DFT results

- β-ZrF₄(100) with one added ZrF₄ unit, ligand transfer F* + Hacac → acac* + HF, which hands acac to the added Zr atom (originally bonded to 6 F), 1.54 nm² surface cell: ωB97M-V//r2SCAN+rVV10 (remark: r2SCAN+rVV10 missed its lab check on barriers; a higher saddle may lie on the way; a lower path may exist; a surface atom is also pulled from its site; the barrier may be largely the molecule's release from another site; the saddle may be that of another motion) activation barrier (from the adsorbed state) 0.61 eV, transition-state energy (relative to the separated reactants) -1.08 eV, reverse barrier (from the adsorbed products) 0.31 eV, overall barrier (largest rise from any state to a later one, desorption included) 1.03 eV
- Ta(NH)I₅_ad on N-term. ε-TaN(101̄1): optB88-vdW//rev-vdW-DF2 (remark: the same calculation in rev-vdW-DF2 missed its lab check; a pose with a barely broken bond is lower; some starts fell apart, so it may be short-lived) formation energy (against Ta(s), HI(g), NH3(g) and H2(g)) -8.26 eV
- organosilicate glass (SiCOH) with one methyl group to each Si (modelled as Si22C22O33H66), reaction Si-O + H2 → Si-H + H-O of one molecule with one Si-O bond, at one 1.63 Å bond picked as typical, with the attacked Si bonded to 3 O and 1 C, and the leaving O to 2 Si at an angle of 148° to the bond, with the molecule beside it, before it reacts: r2SCAN+rVV10 (remark: the glass is a bond-switching model) Bader charge of the attacked Si 3.15 e, Bader charge of the leaving O -1.65 e, Bader charge of the molecule's attacking H -0.03 e, Bader charge of the transferred H 0.02 e
- gas-phase reaction Al(CH3CH(CH3)O)(CH3)2 + SiH(NH2)3 → AlH(CH3)2 + Si(NH2)3(OCH(CH3)2), second reactant: a molecular model of a hydride on nitride; surface modeled: silicon nitride: ωB97X-D3(BJ) Al-H distance (new bond in the first product) 1.59 Å, Al-H Mayer bond order (new bond in the first product) 0.94, Hirshfeld charge on the Al in the first product 0.55 e, Si-O distance (new bond in the second product) 1.65 Å, Si-O Mayer bond order (new bond in the second product) 1.15, Hirshfeld charge on the Si in the second product 0.48 e
- β-Si₃N₄(0001) surface terminated with 6.0 OH nm⁻² and 6.0 NH nm⁻², reaction Mo(MeCp)(CO)2(NO) → Mo(MeCp)(CO)(NO)* + CO (Mo(MeCp)(CO)2(NO) = dicarbonyl(methylcyclopentadienyl)(nitrosyl)molybdenum), 10 Pa gas pressure, 1.50 nm² cell: transition-state theory on ωB97M-V//r2SCAN+rVV10 (remark: r2SCAN+rVV10 missed its lab check on sticking probabilities; a lower path may exist; the slab has a lower form; with estimated vibrations) log10 of the rate constant of the reaction from the adsorbed state in s⁻¹ (250 °C) 0.0
- wurtzite AlN alloyed with Ti at 4.17% of the metal sites and C at 4.17% of the non-metal sites, fully relaxed, single Al₄₆Ti₂C₂N₄₆ SQS: HSE06 (remark: not checked against measurements) lattice constant a 3.123 Å, lattice constant c 4.966 Å
- otherwise H-covered Ge(110), gain peak (mostly the Ge-H stretch of GeH bonded to three Ge) in the infrared difference spectrum (after less before, reacting groups only, field normal to the surface, 20 cm-1 line width) of the step SiH4(g) → SiH3* + H* (at two bonded surface atoms (bare Ge and bare Ge)), 1.4 nm² cell: r2SCAN+rVV10 (remark: not checked against measurements; this method's intensities are noisy on Si and Ge, and weak ones by twofold or more; the product may have lower forms) infrared intensity gained (per cell, as that of one line of the same height) 28 km/mol
- amorphous indium gallium zinc oxide (In:Ga:Zn = 1:3:2 in atomic ratio) with interstitial hydrogen: HISS (remark: a learned potential made the glass; not checked against measurements; leaves out levels buried in the valence band; some of its traps are shallow in r2SCAN, and may ionise in a larger cell) standard deviation over sites of the filled Kohn-Sham defect level (charge -1, as a hydroxyl beside two trapped electrons) 0.58 eV
- bare, unpassivated (100) TiN, C atom (in C6H18HfN3; bonded to 3 H and N; one of 6 alike) of the adsorbed product of the step Hf(NMe2)4 → Hf(NMe2)3* + NMe2*, surface coverage 0.86 nm⁻²: RPBE ΔSCF on r2SCAN+rVV10 geometries (remark: not checked against measurements; the program warned about the relaxation's electronic state; the product may have lower forms; the hole is probably overscreened in this small cell) core-level C 1s binding-energy shift (relative to C bonded to 3 H and N in gaseous Hf(NMe2)4, after adding the adsorbate-free surface's work function) -1.70 eV
- wz-GaN with a cation-site La concentration of 16.7%, (0001) film, +3% biaxial strain, one Ga₄₀La₈N₄₈ SQS, single-domain: r2SCAN+rVV10 (remark: not checked against measurements) elastic constant C11 225 GPa, elastic constant C12 93 GPa, elastic constant C13 90 GPa, elastic constant C33 262 GPa, elastic constant C44 72 GPa
- monoclinic HfO₂ (P2₁/c), Ni at the Hf position (Ni_Hf), total magnetization (μB): 1 for q = -1, 2 for q = -2: HISS (remark: the spin is unsure; such barriers missed their lab check, and real ones can be far lower) classical capture barrier from the configuration-coordinate curves (electron capture at charge -1) 2.16 eV
- isolated neutral F–Fe atom pair, most stable electronic state found, E = 0 for the dissociated atoms: scalar-relativistic r2SCAN (remark: not checked against measurements) interaction energy (0.125 Å apart) 11313.7 eV, interaction energy (0.15 Å apart) 8183.9 eV, interaction energy (0.2 Å apart) 4645.8 eV, interaction energy (0.25 Å apart) 2882.2 eV, interaction energy (0.3 Å apart) 1922.7 eV, interaction energy (0.35 Å apart) 1345.6 eV
- bare W(110) slab, S atom (bonded to H and C, and to 2 W of the surface) of intact adsorbed EtSH, surface coverage 0.88 nm⁻²: r2SCAN+rVV10 (remark: at best metastable, as a reacted form is lower) bond length S-H 1.36 Å, bond length S-C 1.84 Å, shortest bond length S-W (to the surface) 2.42 Å, longest bond length S-W (to the surface) 2.43 Å, height above the adsorbate-free surface's top heavy atom 2.0 Å
- (OH + H)/Si(100)-(2×1) (one pair per dimer, all OH on one side of the row), surface Si atom (bonded to H and 2 Si, and to O of the adsorbate; 1.0 Å below the adsorbate-free surface's top heavy atom) beside reacted RuO4 (split into O2Ru (on Si) and 2 × O (on Si)), surface coverage 0.85 nm⁻²: r2SCAN+rVV10 (remark: other products may be lower) bond length Si-H 1.49 Å, shortest bond length Si-Si 2.33 Å, longest bond length Si-Si 2.39 Å, bond length Si-O (to the adsorbate) 1.66 Å
- vacancy-compensated Sc-doped Pca2₁ Hf₀.₇₅Zr₀.₂₅O₂, Sc on 6.25% of cation sites and vacancies on 1.56% of O sites, fully relaxed, one Hf₂₃Zr₇Sc₂O₆₃ special quasirandom structure (SQS), single-domain, x_1 along the long axis and x_3 along P, with P referenced to fluorite: r2SCAN (remark: not checked against measurements) piezoelectric constant d33 -1.4 pm/V, piezoelectric constant d31 -3.1 pm/V, piezoelectric constant d32 -2.0 pm/V, piezoelectric constant d15 -2.9 pm/V, piezoelectric constant d24 7.2 pm/V, piezoelectric constant d33,f of a clamped film (along c) -2.87 pm/V
- isolated neutral Na–Bi atom pair, lowest state found, head-on (180° c.m. scattering), c.m. energies: scalar-relativistic LDA (remark: not checked against measurements) distance of closest approach (at 300 eV) 0.795 Å, distance of closest approach (at 1000 eV) 0.555 Å, distance of closest approach (at 3000 eV) 0.3823 Å
- the gas-phase oxidative addition Rh(acac)(CO) + CH3OH → RhH(CH3O)(acac)(CO), acac: acetylacetonate: PBE0-D3(BJ)//ωB97X-D3(BJ) (remark: the same calculation in ωB97M-V missed its lab check on transition metals' reaction enthalpies; a species has a lower, rearranged form) reaction enthalpy at 298 K -28.3 kJ/mol
- near-interfacial V_O defect with one H atom added, a-Al₂O₃ on a-InGaZn₄O₇, 0.1 angstroms inside the Al₂O₃ (amorphous) from interface 1: HISS (remark: one site in one model; a metastable level in HSE06; the glass itself may hold the carrier; the passivant doesn't stay bonded at the defect; includes a wider rearrangement of the stack; its depth differs with its charge; the same calculation in HSE06 missed its lab check) transition level above valence band of amorphous InGaZn4O7 (+2/+1) 0.79 eV
- aqueous-phase Si(OH)₃-C₂H₅, reactant, before attack at the bond written as a dash: ωB97M-V/SMD//B3LYP-D4 Si-C Wiberg bond order (bond to the leaving group) 0.78, intrinsic atomic orbital charge on the central Si 1.85 e, intrinsic atomic orbital charge on the leaving C -0.76 e, HOMO energy -10.550 eV, LUMO energy (may be a diffuse state) 0.738 eV
- one F atom filling a single Ti vacancy 1.1 Å beneath the Si/Ti-terminated (0001) facet of Ti₅Si₃, relaxed F position: off-site: rev-vdW-DF2 (remark: a whole plane shifted sideways, so it may depend on the slab's size; metastable, as the impurity lies over 1 eV lower away from the site) height of F above the clean surface's top atoms 0.83 Å, displacement of F from the lattice site 1.96 Å, distance from F to the nearest Ti 2.10 Å, Bader charge of F -0.80 e, largest displacement of a host atom 1.16 Å
- (1̄11)-oriented monoclinic ZrO₂ after surface hydroxylation (4.5 × 10¹⁴ OH/cm² in bridging sites), F atom (bonded to Zr of the surface; accepting an H bond from O; one of 2 alike) of reacted ClF3 (split into ClF (on O) and 2 × F (on Zr)), surface coverage 0.75 nm⁻²: PBEsol ΔSCF on r2SCAN+rVV10 geometries (remark: its lab check passed, but had no case like this; other products may be lower) core-level F 1s binding energy (from the vacuum level of the adsorbate-free surface, calibrated to one measured line) 688.62 eV
- unimolecular gas-phase decomposition of MoO(OH)₂ to MoO(OH) + OH: B2GP-PLYP-D3(BJ)//ωB97X-D3(BJ) (remark: not checked against measurements; a ground state's spin is unsure) bond dissociation energy at 0 K 4.39 eV
- MoP (P6̄m2), unsupported (0001) film with a thickness of 1.75 nm, made, 11 atomic layers, Mo-terminated on both sides, ordered O adlayer of 5.5 atoms/nm² on the top surface, T = 300 K, transport along [112̄0], projected onto atomic spheres: r2SCAN share of the ballistic conductance (layer 6 from the top, P) 1.0 %, share of the ballistic conductance (layer 7 from the top, Mo) 13.2 %, share of the ballistic conductance (layer 8 from the top, P) 1.0 %, share of the ballistic conductance (layer 9 from the top, Mo) 18.6 %, share of the ballistic conductance (layer 10 from the top, P) 0.7 %, share of the ballistic conductance (layer 11 from the top, Mo) 18.6 %
- gaseous HfCl4(py), name: tetrachloro(pyridine)hafnium: ωB97M-V//ωB97X-D3(BJ) (remark: not checked against measurements) vertical ionization energy 10.50 eV, adiabatic ionization energy 9.53 eV, vertical electron affinity 0.77 eV, adiabatic electron affinity 1.44 eV, anion vertical detachment energy 2.14 eV